{"compound": "decomposition of adsorbed CH2CCC to adsorbed CH2C and adsorbed C2 on Co/Si-terminated CoSi(100)", "method": "optB88-vdW//rev-vdW-DF2", "remark": "the same calculation in rev-vdW-DF2 missed its lab check", "activation barrier from the adsorbed reactant [eV]": 1.23}
{"compound": "surface step Al(Me-amd)(CH3)* → Al(CH3)* + Me-amd* on the Al/Ni-terminated NiAl(110) surface", "system": "Me-amd: N,N'-dimethylacetamidinate", "method": "RPBE//rev-vdW-DF2", "remark": "DFT didn't follow the whole path", "activation barrier from the adsorbed reactant [eV]": 0.76}
{"compound": "the reaction Ru(EtCp)(dmpd)* → Ru(dmpd)* + (EtCp)* on Ru(0001) precovered with 5.0 O per nm²", "system": "1.59 nm² cell, dmpd: 2,4-dimethylpentadienyl", "method": "r2SCAN+rVV10//rev-vdW-DF2", "remark": "the same calculation in rev-vdW-DF2 missed its lab check on clean surfaces' barriers; the saddle is mainly another motion than the bond's breaking", "activation barrier from the adsorbed reactant [eV]": 1.89, "energy of the transition state relative to the gas-phase reactant [eV]": 0.00}
{"compound": "Al(C2H5)3I* → Al(C2H5)2I* + C2H5* on Al-terminated Al3Ti(110)", "method": "rev-vdW-DF2", "remark": "this method missed its lab check; the saddle is mainly another motion than the bond's breaking", "activation barrier from the adsorbed reactant [eV]": 0.35}
{"compound": "surface reaction SiCl4_ads → SiCl3_ads + Cl_ads on single-crystal Cu(111)", "method": "optB88-vdW//rev-vdW-DF2", "remark": "the same calculation in rev-vdW-DF2 missed its lab check", "activation barrier from the adsorbed reactant [eV]": 0.84, "energy of the transition state relative to the gas-phase reactant [eV]": 0.33}
{"compound": "scission of surface-bound SiCl(CH3)3 into surface-bound SiCl(CH3)2 and CH3 on Ir(111)", "method": "rev-vdW-DF2", "remark": "this method missed its lab check; a lower path, on which other bonds change too, may exist", "activation barrier from the adsorbed reactant [eV]": 1.39, "energy of the transition state relative to the gas-phase reactant [eV]": 0.76}
{"compound": "surface reaction CNH2_ads → CNH_ads + H_ads on single-crystal Rh(111)", "method": "RPBE//rev-vdW-DF2", "activation barrier from the adsorbed reactant [eV]": 1.53}
{"compound": "surface reaction SiCl2CH3(ads) → SiClCH3(ads) + Cl(ads) on C49-TiSi2(021) with Si termination (lattice parameters a < c < b)", "method": "optB88-vdW//rev-vdW-DF2", "remark": "the same calculation in rev-vdW-DF2 missed its lab check; the saddle is mainly another motion than the bond's breaking", "activation barrier from the adsorbed reactant [eV]": 0.53}
{"compound": "H–P bond cleavage in adsorbed PH, leaving H* and P*, on IrAl(110) with mixed Al/Ir termination", "method": "RPBE//rev-vdW-DF2", "remark": "the saddle is mainly another motion than the bond's breaking", "activation barrier from the adsorbed reactant [eV]": 0.53}
{"compound": "the reaction SiH3F* → SiH2F* + H* on W(110)", "method": "r2SCAN+rVV10//rev-vdW-DF2", "remark": "the same calculation in rev-vdW-DF2 missed its lab check; it probably has a faster way to split", "activation barrier from the adsorbed reactant [eV]": 0.04, "energy of the transition state relative to the gas-phase reactant [eV]": -3.19}
{"compound": "decomposition of adsorbed Al(N(CH3)2)2F to adsorbed Al(N(CH3)2)F and adsorbed N(CH3)2 on the Al-terminated (110) surface of γ-TiAl", "method": "r2SCAN+rVV10//rev-vdW-DF2", "remark": "the same calculation in rev-vdW-DF2 missed its lab check; the slab's lower magnetic state isn't used", "activation barrier from the adsorbed reactant [eV]": 1.08, "energy of the transition state relative to the gas-phase reactant [eV]": -2.12}
{"compound": "cyclo[CCH(O)CHCHCHCH]* + * → cyclo[CCH(O)CCHCHCH]* + H* over Mo(111)", "method": "r2SCAN+rVV10//rev-vdW-DF2", "remark": "the same calculation in rev-vdW-DF2 missed its lab check", "activation barrier from the adsorbed reactant [eV]": 0.93}
{"compound": "splitting of chemisorbed SiH2OCH3 into adsorbed SiHOCH3 and a hydrogen adatom on Si-terminated TaSi2(10-12)", "method": "rev-vdW-DF2", "remark": "this method missed its lab check; the surface itself rearranges", "activation barrier from the adsorbed reactant [eV]": 0.35}
{"compound": "reaction CHC* → CH* + C* on Si-terminated TiSi(210) (axes b < c < a)", "method": "rev-vdW-DF2", "remark": "this method missed its lab check; the surface itself rearranges", "activation barrier from the adsorbed reactant [eV]": 1.08}
{"compound": "reaction IrCp(CO)2* → IrCp(CO)* + CO* on Si-terminated IrSi(011) (axes b < a < c)", "method": "optB88-vdW//rev-vdW-DF2", "remark": "the same calculation in rev-vdW-DF2 missed its lab check", "activation barrier from the adsorbed reactant [eV]": 0.00, "energy of the transition state relative to the gas-phase reactant [eV]": -2.04}
{"compound": "the reaction SiCl2N(CH3)2* → SiClN(CH3)2* + Cl* on Si-terminated ZrSi2(021) (axes c < a < b)", "method": "rev-vdW-DF2", "remark": "this method missed its lab check; the barrier may be too low, as DFT didn't follow the whole path", "activation barrier from the adsorbed reactant [eV]": 0.23}
{"compound": "reaction NiO(EtCp)* → NiO* + (EtCp)* on Ni(111)", "method": "RPBE//rev-vdW-DF2", "remark": "the saddle has no imaginary mode on a rigid slab; close to its periodic image, so may depend on the cell's size; DFT didn't follow the whole path", "activation barrier from the adsorbed reactant [eV]": 1.32}
{"compound": "splitting of chemisorbed CH3C(CH)N into adsorbed CH2C(CH)N and a hydrogen adatom on Si-terminated CoSi2(111)", "method": "r2SCAN+rVV10//rev-vdW-DF2", "remark": "the same calculation in rev-vdW-DF2 missed its lab check", "activation barrier from the adsorbed reactant [eV]": 1.18}
{"compound": "elementary step AlClF2* → AlF2* + Cl* at the Al/Co-terminated (110) surface of CoAl", "method": "r2SCAN+rVV10//rev-vdW-DF2", "remark": "the same calculation in rev-vdW-DF2 missed its lab check; the slab's lower magnetic state isn't used", "activation barrier from the adsorbed reactant [eV]": 0.09, "energy of the transition state relative to the gas-phase reactant [eV]": -2.18}
{"compound": "reaction CN* → C* + N* on Ni-terminated δ-Ni2Si(100) (axes b < a < c)", "method": "RPBE//rev-vdW-DF2", "remark": "the surface itself rearranges; a much lower path may exist", "activation barrier from the adsorbed reactant [eV]": 3.05}
{"compound": "reaction N(CH3)2(a) → CH3NCH2(a) + H(a) on PtSi(011), Si termination, b < a < c axis convention", "method": "optB88-vdW//rev-vdW-DF2", "remark": "the same calculation in rev-vdW-DF2 missed its lab check", "activation barrier from the adsorbed reactant [eV]": 0.81}
{"compound": "reaction Ta((CH3)3CN)(N(CH3)2)(NH2)* → Ta((CH3)3CN)(NH2)* + N(CH3)2* on N-terminated ε-TaN(10-11)", "method": "rev-vdW-DF2", "remark": "this method missed its lab check", "activation barrier from the adsorbed reactant [eV]": 0.90}
{"compound": "the reaction NO* → N* + O* on Si-terminated NiSi2(111)", "method": "rev-vdW-DF2", "remark": "this method missed its lab check; the surface itself rearranges", "activation barrier from the adsorbed reactant [eV]": 0.35}
{"compound": "decomposition of adsorbed AlH(CH3)2Cl to adsorbed AlH(CH3)Cl and adsorbed CH3 on Al/Sc-terminated Al3Sc(111)", "method": "rev-vdW-DF2", "remark": "this method missed its lab check", "activation barrier from the adsorbed reactant [eV]": 0.88}